{"compound": "amorphous InGaZnO4 of low density (5.24 g/cm³)", "system": "O atom (bonded to 3 In and 1 Zn; 3.22 Å from the defect) at an O vacancy holding one H (charge +1; as H on metal; the missing O was bonded to 2 In and 1 Ga; nearest metals Ga at 1.8 Å, In at 2.3 Å, In at 2.4 Å, Ga at 3.3 Å and In at 3.4 Å)", "method": "r²SCAN", "remark": "such values missed their lab check; a learned potential made the glass; the sign means little, as η is near 1", "quadrupole coupling C_Q of ¹⁷O [MHz]": 2.54, "field-gradient asymmetry η": 0.99}